Calculated properties

Crystal; Method; Remark; Result
cubic thorium monoselenide (100)/cubic carbon(111); r2SCAN+rVV10; -; shortest interatomic distance across the interface 2.35 Å
cubic lithium(100)/cubic LaMg(100); r2SCAN+rVV10; -; "work of separation (WoS) 1.08 J m⁻²; shortest interatomic distance across the interface 2.69 Å; contact potential difference Φ(film) − Φ(substrate) -0.468 eV"
cubic scandium monoselenide (100)/orthorhombic SRO(010); r2SCAN+rVV10; -; "work of separation (WoS) 4.66 J m⁻²; shortest interatomic distance across the interface 1.98 Å; contact potential difference Φ(film) − Φ(substrate) -1.81 eV"
4H-SiC covered by a-LaYO3; dielectric-dependent PBE0; a learned potential made the glass; theoretical E_g,ins 5.39 eV